Computed values

[HSE06 hybrid DFT] ZrTiZnN (P2/m): bulk modulus = 137 GPa